Simulation summary

DFT (PBEsol) run on Mn3Fe3Co2 (P21/m), 2 + 2 superlattice finished: average nearest-neighbor distance around Mn (CN = 12) = 2.418 angstrom, average nearest-neighbor distance around Fe (CN = 12) = 2.413 angstrom